1. perovskite SrTiO3 with 4 Ba for Sr and 4 Hf for Ti in 8 formula units, one quasi-random cell, stress-free, space group Cc: r²SCAN+rVV10 (remark: not checked against measurements) average length of the bonds to hafnium 2.064 Å, shortest Hf–ligand distance 2.014 Å, Hf-site ECoN 6, Δr_max(Hf) from the ideal site 0.04 Å, Δr_max(O) from the ideal site 0.34 Å